Simulation summary

r2SCAN run on modified-fluorite RuO2 finished: plasma frequency = 2.60 eV, rms electron group velocity at EF = 2.41 ×10⁵ m/s, ρλ = 19.0 ×10⁻¹⁶ Ω m² [experimental value: RuO2 (P42/mnm): plasma energy = 5.22 eV (Drude term of Drude-Lorentz fit, bulk)]
r2SCAN run on NbAg2Zn3 (P4/mmm, #123) finished: plasma frequency = 6.05 eV, rms electron group velocity at EF = 7.60 ×10⁵ m/s, ρλ = 11.2 ×10⁻¹⁶ Ω m², ωp,min = 5.21 eV, ħω_p (max) = 6.43 eV, ρ × λ (best axis) = 10.3 ×10⁻¹⁶ Ω m²
r2SCAN run on V2FeCoP2 (Pmc21, #26) finished: plasma frequency = 0.76 eV, rms electron group velocity at EF = 1.05 ×10⁵ m/s, ρλ = 95.6 ×10⁻¹⁶ Ω m², ωp,min = 0.56 eV, ħω_p (max) = 0.95 eV, ρ × λ (best axis) = 63.5 ×10⁻¹⁶ Ω m²
r2SCAN run on Co2ZnC (R3m) finished: plasma frequency = 2.94 eV, rms electron group velocity at EF = 2.61 ×10⁵ m/s, ρλ = 16.3 ×10⁻¹⁶ Ω m², ωp,min = 2.31 eV, ħω_p (max) = 3.21 eV, ρ × λ (best axis) = 13.0 ×10⁻¹⁶ Ω m²
r2SCAN run on Cu7Zn4Ga (P-1, #2) finished: plasma frequency = 7.55 eV, rms electron group velocity at EF = 10.1 ×10⁵ m/s, ρλ = 9.23 ×10⁻¹⁶ Ω m², ωp,min = 6.95 eV, ħω_p (max) = 8.16 eV, ρ × λ (best axis) = 8.26 ×10⁻¹⁶ Ω m²
r2SCAN run on Y6Mg23 (Fm-3m) finished: plasma frequency = 2.13 eV, rms electron group velocity at EF = 2.64 ×10⁵ m/s, ρλ = 32.1 ×10⁻¹⁶ Ω m²
r2SCAN run on Ta2MoSi2 (P4/mbm, #127) finished: plasma frequency = 3.92 eV, rms electron group velocity at EF = 4.22 ×10⁵ m/s, ρλ = 14.4 ×10⁻¹⁶ Ω m², ωp,min = 3.65 eV, ħω_p (max) = 4.05 eV, ρ × λ (best axis) = 13.8 ×10⁻¹⁶ Ω m²
r2SCAN run on CaAl3Ge (I4mm, #107) finished: plasma frequency = 5.47 eV, rms electron group velocity at EF = 6.91 ×10⁵ m/s, ρλ = 12.5 ×10⁻¹⁶ Ω m², ωp,min = 4.46 eV, ħω_p (max) = 5.91 eV, ρ × λ (best axis) = 11.5 ×10⁻¹⁶ Ω m²